Simulation summary

PBEsol gives Ni2ZnHgSb4 (P-3m1) an electronic density of states near the Fermi level (within about 0.4 eV) of 0.398 states/eV per atom.
PBEsol gives Co2PdNi2 (R-3m) (at 20 GPa) a net magnetic moment μ of 1.00 μB/atom.
PBE gives ZrCoGe2Si2 (R3m) an electronic density of states near the Fermi level (within about 0.2 eV) of 0.301 states/eV per atom.
MACE-MPA-0 (machine-learned potential) predicts that MgCd2HgSe4 (Pmm2) (-1.5% uniaxial strain along [010]) has an atomic volume of 29.5 Å³/atom.